Simulation summary

product adduct in the gas-phase ligand-exchange reaction of NbF₅ with Al(CH₃)₃ to give Nb(CH₃)F₄ and Al(CH₃)₂F, singlet by r2SCAN-D4//ωB97X-D3(BJ) (remark: not checked against measurements) → enthalpy relative to the separated reactants at 298 K -161.2 kJ mol⁻¹
gaseous CrH2, name: chromium dihydride by ωB97M-V//ωB97X-D3(BJ) (remark: not checked against measurements) → AIE (cation rearranges) 6.41 eV, electron affinity at the fixed neutral geometry 0.49 eV, EA_ad 1.29 eV, vertical detachment energy (VDE) of the anion 1.59 eV
amorphous In-Ga-O with In:Ga = 1:2, Ga atom (bonded to 6 O; 2.55 Å from the defect) at interstitial H (charge -1; as a hydroxyl; nearest metals Ga at 2.3 Å, Ga at 2.5 Å, In at 2.7 Å, Ga at 2.9 Å and In at 3.1 Å) by HSE06 on r2SCAN geometries (remark: such values missed their lab check; a learned potential made the glass; metals trap two of the electrons, and in HSE06 such forms are almost never as stable as charge +1) → quadrupole interaction constant C_Q of the ⁷¹Ga nucleus 28.1 MHz
excess oxygen atom in a-Al₆₀Ti₄₀, mean over cells, at the most stable site by DFT (r2SCAN) (remark: a learned potential made the glass) → distance from O to the nearest host atom 1.95 Å, coordination number of O 4.7
one F atom replacing one O atom in amorphous In-Zn oxide (In:Zn atomic ratio 2:1), at an O site originally bonded to In at 2.05 Å, In at 2.11 Å, In at 2.13 Å by hybrid DFT (HSE06) (remark: a learned potential made the glass; not checked against measurements; one site in one model) → (-1/+1) transition level below the conduction band -0.55 eV
MnP-type NiSi (Pnma, #62), substitutional aluminum impurity at the nickel site by DFT (r2SCAN) (remark: not checked against measurements) → relaxation volume 7.4 Å3, dE_f/dε for biaxial strain in the (001) plane, tension positive -123 meV/%, dE_f/dε (uniaxial stress ∥ [100], tensile ε > 0) -4 meV/%
amorphous InGaZnO4 of low density (5.24 g/cm³), O atom (bonded to 2 In and 1 Ga; 2.74 Å from the defect) at interstitial H (charge -1; as H on metal; nearest metals Zn at 1.6 Å, In at 2.0 Å, Ga at 2.9 Å, Ga at 3.1 Å and In at 3.3 Å) by DFT (r2SCAN) (remark: such values missed their lab check; a learned potential made the glass; usually not the lowest form at this charge) → nuclear quadrupole coupling constant C_Q of ¹⁷O 5.16 MHz, quadrupolar asymmetry parameter η_Q 0.39
rock salt AlN with B on 6.25% of the cation sites, stress-free, one quasi-random Al45B3N48 cell by r2SCAN+rVV10 → cell volume per cation 16.46 Å3
wurtzite AlN with Y on 4.17% of the cation sites, stress-free, one quasi-random Al46Y2N48 cell by DFT (LDA) → v_L along c at constant D 10.42 km/s
Ru (P63/mmc), step along [-12-10] (that of faces tilted towards (0001)) on the (10-11) surface, unreconstructed, terrace ending in a close pair of planes, one layer high, from the vicinal (20-23) surface with terraces 10.8 Å wide, second lowest-energy edge termination in PBEsol, whose least coordinated atom is Ru with 7 neighbours, mean over the Ru atoms with 8 neighbours within 3.15 Å by DFT-PBEsol → displacement u_⊥ from the bulk lattice site (normal to the vicinal plane, positive outwards) -0.10 Å, mean bond-length relaxation (d − d_bulk)/d_bulk -1.6 %, centroid of the occupied d-projected DOS with respect to E_F -2.63 eV
the Σ11 (332)[1-10] symmetric tilt grain boundary in fcc Ag by DFT (r2SCAN) (remark: this method missed its lab check) → grain-boundary energy γ_GB 0.438 J m-2, excess volume per unit interface area 0.27 Å
cleavage of hydrogen from surface-bound SiH₂F₂, with SiHF₂ and H both staying adsorbed, on C54-TiSi₂(111) terminated by silicon by RPBE//rev-vdW-DF2 (remark: the path may rise further; only an estimate, as no saddle converged; the reactant is unbound in this method, so this means little) → forward activation barrier from the adsorbed reactant 0.05 eV
saddle point for WF₆ + Si(NH₂)₄ → W(NHSi(NH₂)₃)F₅ + HF on the gas-phase potential energy surface, singlet path; second reactant: a molecular model of an amino group; surface modeled: silicon nitride by ωB97X-D3(BJ) (remark: another of the model's groups binds in the highest saddle, which may lie too low) → magnitude of the imaginary wavenumber 526 cm^-1, d(W–N) of the additional bond between the reactants 2.31 Å, bond order (Mayer) of the additional W···N bonding interaction between the reactants 0.52, Hirshfeld charge of the first reactant fragment -0.38 e
amorphous In-Zn-O (In:Zn = 5:1) containing one interstitial O₂ molecule, at a site beside a void where it rests at charge 0 as a triplet O2 molecule, with O bonded to no metal, and O bonded to no metal, Fermi level at the conduction band minimum, against O2 gas by DFT (r2SCAN) (remark: a learned potential made the glass; not checked against measurements, and a related check on crystals missed; without dispersion; one site in one model) → energy of formation for charge state 0 1.04 eV, energy of formation for charge state -1 1.12 eV
CH₂CH_ads on rhodium (111) by rev-vdW-DF2 → smallest bond length between C of the adsorbate and Rh of the surface 2.00 Å, smallest bond length between H of the adsorbate and Rh of the surface 1.92 Å, longest carbon-hydrogen bond length in the adsorbate 1.17 Å, adsorbate C–C bond length 1.43 Å
the transition state of the gas-phase reaction TiCl4 + C6H5OH → Ti(OC6H5)Cl3 + HCl, singlet path; second reactant: a molecular model of a phenolic hydroxyl; surface modeled: an oxidised carbon mask, or a resist by ωB97X-D3(BJ) → magnitude of the imaginary wavenumber 887 cm^-1, Hirshfeld charge of the first reactant fragment -0.08 e
elementary step Al(CH₃)₃Cl* + * → Al(CH₃)₂Cl* + CH₃* on Al-terminated Al₃Ti(110) by r2SCAN+rVV10//rev-vdW-DF2 (remark: this method puts whole depositions too far uphill; an adsorbate has partly split) → reaction energy with each species adsorbed separately -0.23 eV
SiBr₃N(CH₃)₂ adsorbed on Si-terminated t-MoSi₂(112) by detailed balance with unit sticking on r2SCAN+rVV10//rev-vdW-DF2 (remark: the same calculation in rev-vdW-DF2 missed its lab check on binding energies) → log₁₀ of the desorption rate coefficient in s⁻¹ at 200 °C 8.1, log₁₀ of the desorption rate coefficient in s⁻¹ at 300 °C 9.9, log₁₀ of the desorption rate coefficient in s⁻¹ at 400 °C 11.2
gas-phase reaction TaH₂Cl⁻ → TaH₂ + Cl⁻ by ωB97M-V//ωB97X-D3(BJ) (remark: not checked against measurements; a ground state's spin is unsure) → E_diss at 0 K 2.71 eV
4H-SiC, pair made of a vacant carbon site and a substitutional phosphorus impurity at the carbon site, 4H polytype, charge 0, spin 1/2, on the hexagonal site of C and the quasi-cubic site of C, about Cs symmetry by DD-PBE0 on HSE06 geometries (remark: this charge is never the stable one) → total net spin on carbon atoms 0.32 electrons, total net spin on phosphorus atoms 0.01 electrons, total net spin on silicon atoms 0.67 electrons
AlCl3 adsorbed on bare InAs(110), coverage 0.64 per nm², intact by HSE06-D3//r2SCAN+rVV10 (remark: the same calculation in r2SCAN+rVV10 missed its lab check) → adsorption energy relative to ½ Al₂Cl₆ -1.66 eV
amorphous multicomponent oxide with In, Ga and Zn cations in a mole ratio of 2:1:1, O atom (bonded to 4 In at 2.15 to 2.27 Å), defect-free, quenched sample 7 by DFT (r2SCAN) (remark: such values missed their lab check; a learned potential made the glass) → nuclear quadrupole coupling constant C_Q of ¹⁷O -2.98 MHz, quadrupolar asymmetry parameter η_Q 0.88
intergranular copper diffusion along the Σ3(111)[11̄0] symmetrical tilt boundary in fcc aluminum by DFT-PBEsol (remark: the same calculation in r2SCAN missed its lab check) → energy of Cu in the substitutional position above its ground-state configuration there 0.00 eV, relative energy of the substitutional Cu–vacancy pair on Al sites, referenced to the most stable Cu state there 0.68 eV, E(Cu interstitial or interstitialcy) − E(most stable Cu state there) 1.28 eV
zinc-blende InP (F-43m), O on P's site, charge +1 by DFT (r2SCAN) (remark: such values missed their lab check, which had only other elements; one k-point can split like atoms by about 0.3 eV) → initial-state In 3d core-level binding-energy shift relative to the perfect crystal, averaged over 4 atoms 2.3 Å from the defect center 0.92 eV, initial-state P 2p core-level binding-energy shift relative to the perfect crystal, averaged over 11 atoms 4.1 Å from the defect center 0.28 eV
rutile CoF₂ by RPBE//rev-vdW-DF2 (remark: not checked against measurements; open d shells are described poorly without a U) → G_f at 200 °C vs. solid Co and F₂ gas at 1 bar (harmonic) -1.422 eV atom⁻¹, G_f at 300 °C vs. solid Co and F₂ gas at 1 bar (harmonic) -1.371 eV atom⁻¹, G_f at 400 °C vs. solid Co and F₂ gas at 1 bar (harmonic) -1.321 eV atom⁻¹
clean Si-Co-Si trilayer-terminated CoSi₂(111), B atom (in B2H5; bonded to 4 H and B) of reacted B2H6 (split into B2H5 (on Co and Si) and H (on Co)), coverage 0.91 per nm² by r2SCAN ΔSCF on r2SCAN+rVV10 geometries (remark: its lab check passed, but had no case like this; other products may be lower) → binding energy E_b of the boron 1s level with respect to the Fermi energy after calibration to one experimental line 189.44 eV
a-Si₃N₄ with an areal density of 4.3 per nm² for NH₂ and 4.3 per nm² for NH, reaction hexyne → C6H10* (in which the surface's Si-N bond parts; hexyne = 3-hexyne), 1.16 nm² cell, gas at 10 Pa by transition-state theory on optB88-vdW//r2SCAN+rVV10 (remark: r2SCAN+rVV10 missed its lab check on sticking probabilities; its edge-sharing tetrahedra may be unusually reactive; one patch of a glass that a learned potential made; the adsorbed and transition states count from slightly different forms of the surface; the reference surface relaxed to a lower form; the slab has a lower form; the surface rearranged as it relaxed; with estimated vibrations) → log10 of the site-normalised net rate (s⁻¹) at 150 °C, parallel reactions not considered -14.1, log10 of the site-normalised net rate (s⁻¹) at 250 °C, parallel reactions not considered -11.7, log10 of the site-normalised net rate (s⁻¹) at 350 °C, parallel reactions not considered -10.0, log10 of the site-normalised net rate (s⁻¹) at 450 °C, parallel reactions not considered -8.7
germanium (space group Fd-3m) with a substitutional gallium concentration of 1.4×10²¹ atoms/cm³ (3.12 at.%), periodic array of neutral dopants, at the undoped r2SCAN lattice, no spin-orbit coupling, conduction band edge taken at L by TASK on r2SCAN geometries (remark: the same calculation in HSE06 missed its lab check; the band edge that is followed isn't the host's outermost in this method) → calculated doping-induced change in the separation of the host-like conduction and valence band edges -0.033 eV
AlH(CH₃)F* dissociation into AlHF* and CH₃* on the Al/Ir-terminated IrAl(110) surface by r2SCAN+rVV10//rev-vdW-DF2 (remark: the same calculation in rev-vdW-DF2 missed its lab check; a bond is so stretched that an adsorbate may be little more than its pieces) → forward activation barrier from the adsorbed reactant 0.92 eV
Si₃Ge in the P-4m2 structure with 3.12% substitution of Ge by P (dopant density 3.8×10²⁰ cm⁻³), ordered alloy, periodic array of neutral dopants, at the undoped r2SCAN lattice, no spin-orbit coupling by HSE06 on r2SCAN geometries (remark: not checked against measurements) → dopant scattering strength for electrons 0.21 eV from the band edge at scattering vector 0.57 Å⁻¹, as rms matrix element times cell volume 9 eV Å³
aminated m-HfO₂(001) surface with 3.8 bridging NH₂ and 3.8 bridging OH groups per nm², following uptake of 7.6 HCl molecules per nm², reaction HCl(g) → HCl(surface, split or whole), 1.05 nm² cell by HSE06//r2SCAN+rVV10 (remark: not checked against measurements; a rebuilt layer, which a real surface needn't reach; the starting surface has a lower form) → mean differential reaction energy over the range from zero to this coverage -1.16 eV, interval-averaged reaction energy (coverage from 5.7/nm² to the current coverage) -1.07 eV
polar orthorhombic (Pca21) HfO2 with Cr on 6.25% of the cation sites and compensating vacancies on 1.56% of the O sites, stress-free, one quasi-random Hf30Cr2O63 cell, single domain, axis 1 the long one and 3 along the polarization as counted from fluorite by r2SCAN+rVV10 (remark: not checked against measurements) → elastic modulus C44 94 GPa, elastic modulus C55 85 GPa, elastic modulus C66 131 GPa